Relaxed structures from a DFT study of interstitial H at the P core of the 30° Shockley partial in GaP (F-43m)

They can include metastable forms and reference structures, such as a clean host or a free molecule. Learned potentials proposed many of the starting structures, and made any amorphous part.

The defect in the dipole's cell (Ga288HP288, charge -1), relaxed in r2SCAN:
577
Lattice="20.6184 -18.908 0.9328 19.5518 18.908 -0.8187 0 0 15.4207" pbc="T T T"
P 12.019 9.042 -0.346
Ga 27.629 9.863 -0.272
P 16.539 5.893 -0.172
Ga 25.446 6.687 -0.195
P 18.747 9.038 -0.155
P 25.419 9.045 -0.198
Ga 14.264 9.824 -0.223
P 14.288 12.189 -0.198
P 21.077 2.745 -0.064
Ga 16.634 3.533 -0.081
Ga 23.292 3.537 -0.09
P 23.229 5.895 -0.143
Ga 18.771 6.678 -0.141
Ga 20.977 9.824 -0.148
P 20.985 12.185 -0.115
Ga 16.532 12.969 -0.125
Ga 23.212 12.977 -0.14
P 23.254 15.337 -0.069
Ga 21.188 0.387 0.045
P 16.592 15.329 -0.041
Ga 18.836 16.129 -0.015
Ga 14.526 0.369 0.084
Ga 25.827 -2.744 0.228
P 12.339 -0.467 0.209
Ga 12.443 -2.81 0.305
P 30.426 -3.451 0.386
Ga 10.271 -5.886 0.462
Ga 30.408 -5.836 0.478
P 10.226 -3.531 0.469
P 8.066 -6.702 0.579
Ga 5.932 -2.776 0.696
Ga 32.694 -2.703 0.826
P 6.1 -0.41 0.832
Ga 3.901 0.396 0.91
P 39.626 -0.411 1.065
Ga 37.43 0.394 1.121
P 4.078 2.764 1.146
P 32.864 -0.358 1.229
Ga 6.34 3.541 1.215
P 6.386 5.909 1.307
Ga 33.162 3.603 1.441
P 33.2 5.951 1.475
Ga 8.638 6.664 1.485
P 10.962 2.679 1.646
P 30.95 2.887 1.608
Ga 28.76 6.741 1.61
P 28.743 9.085 1.631
Ga 10.895 9.86 1.555
P 13.159 5.879 1.66
P 26.562 5.907 1.724
Ga 15.399 6.671 1.739
P 15.387 9.036 1.717
Ga 24.307 9.823 1.74
P 24.409 2.75 1.841
Ga 13.198 3.509 1.756
Ga 26.617 3.545 1.777
P 19.891 5.89 1.794
Ga 22.114 6.677 1.785
P 22.085 9.035 1.776
Ga 17.625 9.821 1.77
P 17.642 12.183 1.804
P 24.304 12.178 1.775
Ga 19.876 12.973 1.822
P 28.887 -0.391 1.881
Ga 24.538 0.392 1.937
P 17.749 2.743 1.86
Ga 19.964 3.532 1.859
P 19.929 15.334 1.901
Ga 22.163 16.137 1.881
P 15.66 -0.409 2.019
P 22.328 -0.402 1.973
Ga 17.864 0.383 1.981
P 18.006 -16.145 2.12
Ga 20.23 -15.347 2.088
P 20.236 -3.544 2.107
Ga 15.765 -2.767 2.131
Ga 22.457 -2.759 2.108
Ga 11.117 0.326 2.079
P 20.293 -12.985 2.163
Ga 15.862 -12.182 2.22
Ga 22.522 -12.196 2.173
P 15.868 -9.827 2.244
P 22.548 -9.833 2.199
Ga 18.086 -9.044 2.202
Ga 24.782 -9.05 2.242
P 18.068 -6.687 2.187
P 24.777 -6.688 2.216
Ga 20.289 -5.902 2.171
P 13.566 -3.574 2.225
P 26.973 -3.535 2.195
Ga 29.205 -2.709 2.237
Ga 30.938 0.629 2.24
Ga 13.609 -5.922 2.263
Ga 27.013 -5.895 2.284
P 29.28 -9.862 2.381
Ga 11.412 -9.045 2.351
P 11.39 -6.694 2.367
P 31.534 -6.668 2.44
Ga 6.968 -5.936 2.533
Ga 9.176 -2.76 2.483
P 6.982 -3.595 2.603
Ga 33.787 -5.912 2.651
P 33.838 -3.55 2.735
Ga 36.104 -2.78 2.826
P 2.764 -0.4 2.83
Ga 7.2 0.379 2.8
Ga 0.558 0.397 2.895
P 36.33 -0.422 3.028
P 9.257 -0.538 3.121
Ga 34.14 0.359 3.126
P 7.454 2.736 3.153
P 34.244 2.749 3.324
P 9.765 5.837 3.446
Ga 32.095 6.731 3.417
Ga 9.74 3.438 3.478
Ga 29.887 3.701 3.547
P 29.858 6.023 3.538
P 12.014 9.041 3.509
Ga 12.004 6.659 3.556
Ga 14.258 9.825 3.631
Ga 27.634 9.836 3.583
P 14.363 2.722 3.714
P 27.729 2.759 3.697
P 16.531 5.887 3.682
P 23.232 5.892 3.71
Ga 18.764 6.672 3.713
Ga 25.449 6.685 3.658
P 18.743 9.032 3.699
P 25.419 9.039 3.657
Ga 20.972 9.82 3.707
P 14.279 12.193 3.659
P 20.979 12.18 3.741
Ga 16.524 12.97 3.733
Ga 23.205 12.972 3.716
Ga 27.804 0.377 3.824
P 21.085 2.743 3.794
Ga 16.589 3.527 3.755
Ga 23.296 3.533 3.765
P 16.577 15.331 3.822
P 23.242 15.332 3.792
Ga 18.819 16.13 3.84
P 19.006 -0.404 3.909
P 25.609 -0.402 3.901
Ga 14.542 0.362 3.948
Ga 21.211 0.385 3.89
P 21.332 -16.141 4.005
Ga 23.574 -15.348 4.01
Ga 19.112 -2.761 4.025
P 12.351 -0.426 4.027
Ga 16.898 -15.351 4.062
P 16.959 -12.987 4.13
P 23.639 -12.983 4.097
Ga 19.18 -12.196 4.096
P 19.198 -9.835 4.125
Ga 21.424 -9.047 4.122
P 21.412 -6.688 4.105
Ga 16.951 -5.908 4.115
Ga 23.641 -5.905 4.128
P 16.902 -3.551 4.055
P 23.59 -3.548 4.057
Ga 25.817 -2.752 4.089
Ga 25.881 -12.199 4.159
P 25.912 -9.83 4.181
Ga 14.757 -9.052 4.183
P 14.739 -6.701 4.174
P 28.17 -6.664 4.236
P 30.439 -3.445 4.236
Ga 12.449 -2.782 4.155
P 12.54 -9.834 4.253
Ga 28.156 -9.043 4.281
Ga 10.301 -5.961 4.343
Ga 30.412 -5.833 4.329
P 8.076 -6.728 4.436
P 10.271 -3.627 4.372
Ga 5.913 -2.772 4.554
Ga 32.729 -2.734 4.668
P 6.034 -0.402 4.709
Ga 31.005 0.627 4.72
Ga 3.85 0.399 4.793
P 39.587 -0.407 4.918
Ga 37.384 0.394 4.994
P 4.056 2.766 5.007
P 33.052 -0.414 5.073
Ga 6.315 3.544 5.058
P 6.376 5.91 5.165
Ga 33.183 3.607 5.272
P 33.207 5.953 5.324
Ga 8.628 6.669 5.325
P 30.986 2.871 5.425
Ga 10.89 9.863 5.405
P 10.937 2.645 5.468
P 13.146 5.862 5.509
Ga 28.756 6.737 5.493
P 28.746 9.076 5.499
Ga 13.183 3.486 5.595
Ga 26.611 3.545 5.614
P 19.89 5.889 5.646
P 26.557 5.905 5.58
Ga 15.389 6.661 5.591
Ga 22.114 6.672 5.637
P 15.381 9.027 5.569
P 22.081 9.029 5.63
Ga 17.62 9.813 5.623
Ga 24.303 9.812 5.595
P 24.294 12.165 5.63
P 29.063 -0.34 5.728
P 17.736 2.744 5.698
P 24.405 2.747 5.698
Ga 19.956 3.531 5.707
P 17.636 12.174 5.656
Ga 19.868 12.966 5.675
Ga 22.139 16.13 5.733
P 22.31 -0.406 5.841
Ga 17.903 0.387 5.828
Ga 24.509 0.389 5.815
P 19.912 15.326 5.752
Ga 20.214 -15.345 5.938
P 15.715 -0.412 5.855
P 17.989 -16.144 5.976
P 20.286 -12.982 6.016
Ga 22.516 -12.19 6.021
P 18.07 -6.689 6.044
Ga 20.29 -5.905 6.027
P 20.236 -3.547 5.965
P 26.994 -3.514 6.047
Ga 15.791 -2.771 5.982
Ga 22.456 -2.762 5.967
Ga 11.148 0.303 5.95
Ga 15.868 -12.183 6.073
P 15.871 -9.83 6.1
P 22.546 -9.828 6.052
Ga 18.089 -9.046 6.058
Ga 24.781 -9.042 6.094
P 24.782 -6.678 6.071
Ga 13.627 -5.934 6.111
Ga 27.02 -5.878 6.134
P 13.594 -3.578 6.056
Ga 29.233 -2.676 6.085
P 29.275 -9.858 6.234
Ga 11.433 -9.106 6.206
P 11.434 -6.775 6.216
P 31.529 -6.665 6.296
Ga 6.96 -5.965 6.38
Ga 9.179 -2.909 6.357
Ga 33.781 -5.91 6.515
P 6.955 -3.621 6.457
P 33.824 -3.547 6.612
Ga 36.085 -2.767 6.691
P 2.702 -0.406 6.683
Ga 0.519 0.401 6.741
Ga 7.061 0.375 6.694
P 36.261 -0.403 6.917
P 9.15 -0.616 7.045
Ga 34.053 0.421 7.044
P 7.433 2.722 7.001
P 34.23 2.787 7.192
Ga 9.728 3.452 7.271
P 9.755 5.846 7.292
Ga 32.097 6.705 7.279
Ga 29.893 3.591 7.384
P 29.875 5.946 7.387
Ga 12.003 6.663 7.399
P 12.012 9.042 7.359
Ga 27.627 9.835 7.438
P 27.71 2.772 7.544
P 16.535 5.89 7.532
Ga 25.445 6.677 7.516
P 25.416 9.032 7.512
Ga 14.259 9.82 7.484
P 14.282 12.186 7.511
Ga 27.879 0.42 7.621
P 14.369 2.73 7.56
P 21.08 2.743 7.645
Ga 16.597 3.531 7.603
Ga 23.294 3.534 7.62
P 23.228 5.891 7.567
Ga 18.768 6.673 7.566
P 18.741 9.032 7.555
Ga 20.97 9.816 7.561
P 20.971 12.175 7.596
Ga 16.525 12.966 7.585
Ga 23.195 12.962 7.57
P 23.212 15.319 7.643
P 25.665 -0.392 7.732
P 16.58 15.326 7.669
Ga 18.819 16.129 7.696
P 12.452 -0.442 7.822
P 19.003 -0.404 7.776
Ga 14.616 0.377 7.762
Ga 21.204 0.385 7.757
P 21.309 -16.139 7.856
Ga 16.897 -15.346 7.926
Ga 23.54 -15.336 7.854
P 23.626 -12.975 7.95
P 16.907 -3.555 7.915
P 23.597 -3.542 7.913
Ga 19.116 -2.762 7.884
Ga 25.826 -2.745 7.939
P 16.957 -12.983 7.99
Ga 19.179 -12.195 7.954
Ga 25.867 -12.195 8.008
P 19.199 -9.833 7.983
P 25.906 -9.827 8.035
Ga 14.756 -9.061 8.04
Ga 21.425 -9.046 7.979
P 14.742 -6.707 8.032
P 21.415 -6.686 7.963
Ga 16.954 -5.912 7.974
Ga 23.645 -5.901 7.984
Ga 12.493 -2.812 7.988
P 12.544 -9.86 8.124
Ga 28.145 -9.03 8.125
P 28.163 -6.657 8.09
P 30.426 -3.447 8.097
Ga 10.326 -6.065 8.163
Ga 30.407 -5.833 8.186
P 10.348 -3.754 8.168
P 8.074 -6.734 8.287
Ga 5.873 -2.794 8.404
Ga 32.695 -2.701 8.536
P 5.9 -0.42 8.562
Ga 3.747 0.406 8.645
P 39.597 -0.41 8.775
Ga 37.409 0.395 8.831
P 4.004 2.767 8.85
P 32.869 -0.356 8.939
Ga 6.25 3.535 8.878
P 6.361 5.904 9.014
Ga 8.599 6.712 9.146
Ga 33.164 3.602 9.157
P 33.201 5.949 9.198
P 9.203 -0.628 9.339
P 10.993 2.671 9.278
P 30.952 2.886 9.322
Ga 28.76 6.73 9.322
P 28.747 9.072 9.343
Ga 10.895 9.861 9.26
Ga 13.225 3.537 9.449
P 13.167 5.893 9.352
P 26.561 5.902 9.435
Ga 15.412 6.677 9.445
P 15.386 9.038 9.425
Ga 24.307 9.818 9.449
P 17.738 2.745 9.548
Ga 26.617 3.541 9.488
P 19.891 5.89 9.502
Ga 22.114 6.675 9.494
P 22.084 9.032 9.485
Ga 17.625 9.82 9.48
P 17.635 12.18 9.514
P 24.301 12.173 9.48
Ga 19.868 12.968 9.533
P 28.888 -0.391 9.594
P 24.409 2.748 9.552
Ga 19.958 3.532 9.559
P 19.909 15.328 9.612
Ga 22.135 16.129 9.595
P 15.697 -0.409 9.717
P 22.328 -0.403 9.693
Ga 11.299 0.318 9.708
Ga 17.89 0.387 9.691
Ga 24.538 0.39 9.652
P 17.996 -16.144 9.833
Ga 20.217 -15.342 9.802
P 20.238 -3.544 9.825
Ga 15.793 -2.77 9.837
Ga 22.459 -2.759 9.823
P 20.286 -12.982 9.874
Ga 15.863 -12.184 9.935
Ga 22.515 -12.192 9.883
P 22.544 -9.83 9.911
Ga 18.087 -9.046 9.916
P 18.07 -6.688 9.905
P 24.775 -6.686 9.929
Ga 20.29 -5.903 9.885
P 13.597 -3.58 9.916
P 26.973 -3.533 9.908
Ga 29.205 -2.709 9.949
P 15.869 -9.829 9.962
Ga 24.778 -9.047 9.954
Ga 13.626 -5.935 9.966
Ga 27.011 -5.893 9.996
Ga 9.211 -2.915 10.038
Ga 30.941 0.629 9.953
P 29.267 -9.833 10.081
Ga 11.432 -9.103 10.072
P 11.43 -6.769 10.087
P 31.532 -6.667 10.15
Ga 6.967 -5.949 10.232
P 6.976 -3.6 10.289
Ga 33.786 -5.912 10.362
P 33.836 -3.55 10.447
Ga 7.21 0.301 10.413
Ga 36.102 -2.78 10.541
P 2.68 -0.408 10.561
Ga 0.498 0.401 10.62
P 36.329 -0.422 10.748
Ga 9.475 3.66 10.679
Ga 34.14 0.358 10.843
P 7.379 2.684 10.808
P 34.244 2.748 11.041
P 9.751 5.918 11.128
Ga 32.095 6.733 11.145
P 12.014 9.04 11.219
Ga 29.887 3.701 11.26
P 29.858 6.024 11.254
Ga 12.041 6.661 11.255
Ga 14.262 9.827 11.342
Ga 27.635 9.84 11.289
P 14.378 2.733 11.41
P 27.729 2.76 11.409
P 16.538 5.892 11.39
P 23.232 5.893 11.421
Ga 18.771 6.675 11.423
Ga 25.449 6.686 11.368
P 18.746 9.035 11.409
P 25.42 9.041 11.366
Ga 20.976 9.822 11.416
P 14.279 12.194 11.37
P 20.982 12.182 11.449
Ga 16.524 12.97 11.446
Ga 23.208 12.974 11.422
Ga 27.804 0.377 11.538
P 21.078 2.745 11.499
Ga 16.608 3.532 11.455
Ga 23.292 3.533 11.474
P 16.576 15.331 11.536
P 23.247 15.334 11.488
P 18.996 -0.4 11.634
P 25.61 -0.402 11.616
Ga 14.55 0.37 11.613
Ga 21.204 0.387 11.609
Ga 18.819 16.13 11.559
P 21.316 -16.139 11.722
Ga 23.555 -15.339 11.736
Ga 19.11 -2.759 11.742
P 12.36 -0.429 11.689
Ga 16.897 -15.351 11.78
P 16.959 -12.987 11.847
P 23.628 -12.978 11.811
Ga 19.179 -12.196 11.813
P 19.198 -9.835 11.84
Ga 21.424 -9.048 11.837
P 21.412 -6.688 11.821
Ga 16.949 -5.904 11.832
Ga 23.641 -5.905 11.843
P 16.898 -3.546 11.777
P 23.59 -3.547 11.772
Ga 12.46 -2.796 11.824
Ga 25.818 -2.752 11.803
Ga 25.869 -12.202 11.872
P 25.909 -9.833 11.893
Ga 14.755 -9.046 11.9
P 14.735 -6.694 11.895
P 28.169 -6.665 11.949
P 30.439 -3.447 11.948
P 12.541 -9.831 11.996
Ga 28.15 -9.042 11.998
Ga 10.303 -5.96 11.999
Ga 30.411 -5.835 12.042
P 10.28 -3.621 11.99
P 8.077 -6.722 12.137
H 10.631 2.705 12.225
Ga 5.917 -2.762 12.255
Ga 32.729 -2.736 12.381
P 6.048 -0.393 12.375
Ga 31.007 0.626 12.434
Ga 3.856 0.391 12.459
P 39.581 -0.409 12.657
Ga 37.38 0.393 12.72
P 4.068 2.758 12.712
P 33.052 -0.416 12.788
Ga 6.333 3.522 12.801
P 6.375 5.892 12.871
Ga 33.183 3.608 12.989
P 33.208 5.955 13.046
P 30.986 2.871 13.138
Ga 8.611 6.661 13.066
Ga 10.894 9.857 13.123
P 13.171 5.885 13.225
Ga 28.756 6.75 13.204
P 28.742 9.093 13.212
P 9.112 -0.542 13.272
Ga 26.609 3.551 13.324
P 26.558 5.912 13.291
Ga 15.412 6.681 13.303
Ga 22.115 6.676 13.348
P 15.392 9.041 13.28
P 22.086 9.034 13.34
Ga 17.631 9.822 13.335
Ga 24.308 9.823 13.304
P 24.304 12.177 13.335
P 29.065 -0.341 13.44
P 17.734 2.746 13.41
P 24.402 2.751 13.407
Ga 13.348 3.53 13.357
Ga 19.956 3.53 13.416
P 19.891 5.89 13.358
P 17.646 12.182 13.367
Ga 19.88 12.972 13.386
Ga 22.167 16.135 13.443
Ga 17.859 0.387 13.544
Ga 24.507 0.392 13.528
P 11.207 2.556 13.526
P 19.933 15.332 13.463
P 15.648 -0.403 13.576
P 22.307 -0.404 13.555
P 17.992 -16.145 13.693
Ga 20.217 -15.346 13.662
P 20.288 -12.983 13.732
Ga 22.518 -12.192 13.743
Ga 20.287 -5.903 13.741
P 20.232 -3.545 13.681
Ga 15.764 -2.763 13.695
Ga 22.452 -2.76 13.68
Ga 11.232 0.193 13.678
Ga 15.867 -12.179 13.788
P 15.87 -9.825 13.816
P 22.548 -9.829 13.767
Ga 18.087 -9.043 13.772
Ga 24.782 -9.044 13.81
P 18.067 -6.686 13.759
P 24.784 -6.68 13.783
Ga 13.607 -5.91 13.822
P 13.559 -3.555 13.774
P 26.995 -3.517 13.76
Ga 29.233 -2.677 13.797
P 29.277 -9.866 13.946
Ga 11.413 -9.043 13.93
P 11.392 -6.691 13.943
Ga 27.022 -5.882 13.851
Ga 9.171 -2.76 13.921
P 31.53 -6.67 14.007
Ga 6.967 -5.937 14.084
P 6.981 -3.596 14.146
Ga 33.782 -5.911 14.228
P 33.825 -3.549 14.325
Ga 7.277 0.35 14.348
Ga 36.087 -2.769 14.406
P 2.766 -0.403 14.394
Ga 0.566 0.397 14.459
P 36.261 -0.406 14.639
P 7.489 2.714 14.723
Ga 34.054 0.419 14.76
P 34.232 2.783 14.904
P 9.774 5.846 15.007
Ga 32.089 6.729 14.989
Ga 9.738 3.464 15.109
Ga 29.892 3.597 15.093
P 29.873 5.954 15.097
Ga 12.018 6.663 15.126
Ga 27.879 0.423 15.33
P 14.421 2.734 15.321
P 27.709 2.776 15.253
P 25.667 -0.391 15.44
P 18.98 -0.401 15.484
P 21.337 -16.141 15.569
Ga 16.899 -15.346 15.639
Ga 23.577 -15.348 15.581
P 16.886 -3.546 15.627
P 23.598 -3.542 15.622
Ga 19.1 -2.759 15.594
P 16.96 -12.983 15.701
P 23.638 -12.984 15.664
Ga 19.181 -12.195 15.668
Ga 25.879 -12.204 15.731
P 19.201 -9.833 15.693
P 25.913 -9.835 15.745
Ga 21.426 -9.046 15.692
P 14.725 -6.69 15.743
P 21.416 -6.686 15.673
Ga 16.94 -5.904 15.684
Ga 23.645 -5.902 15.695
P 12.53 -9.827 15.835
Ga 14.748 -9.045 15.75
P 28.168 -6.669 15.804
Ga 28.155 -9.047 15.851
